According to r2SCAN-D4//ωB97X-D3(BJ), the gas-phase dissociative ionization e⁻ + TaCl4(OSiMe3) → TaCl3(OSiMe3) + Cl⁺ + 2 e⁻ (remark: not checked against measurements) has a 0 K thermochemical threshold energy of 17.13 eV.